First-principles data

With r2SCAN+rVV10, we obtain for an inhibitor layer of benzenethiol (bound by PhSH → C6H5S* + ½ H2) on clean (0001) facet of Ru (1.57 nm² slab cell, inhibitor loading 0.6 molecules/nm²) a mean S-Ru bond length to the surface of 2.52 angstrom, a mean C-Ru bond length to the surface of 2.29 angstrom, a mean charge of a molecule's largest adsorbed fragment from Bader analysis of -0.70 e and a μ_cell(inhibited) − μ_cell(uninhibited), positive for the positive end outward of 0.50 e Å.